First-principles data

- KZnLaH6 (space group P3m1), +1.5% shear strain between [0001] and [1-100]: PET-MAD-S 1.6 (machine-learned potential) elastic strain energy 0.381 meV atom⁻¹, τ 0.741 GPa
- NbWS3Se (space group P3m1, No. 156): GFN1-xTB (tight binding) (remark: without LO-TO splitting) maximum zone-center phonon frequency (no LO-TO splitting) 433 cm^-1
- InGaO3 (space group R3c), +0.8% biaxial strain in the (0001) plane: PET-MAD-S 1.6 (machine-learned potential) elastic strain energy 1.813 meV atom⁻¹, average in-plane normal stress (+ tensile, − compressive) 3.290 GPa
- tetragonal PbTiO3: PBEsol orientationally averaged effective hole mass (harmonic average) 0.479 mₑ